First-principles data

I2Br (C2, #5) (+1% uniaxial strain parallel to [100]) was studied in DD-r2SCANH (remark: doubtful: differences from other cells or methods may come from unequal k-meshes, smearings or other settings), where its computed smallest direct gap equals 2.505 eV. Within N12, RbGeBi (P6_3mc, #186) (remark: without LO-TO splitting) is found to have a highest zone-center phonon of 185 cm⁻¹.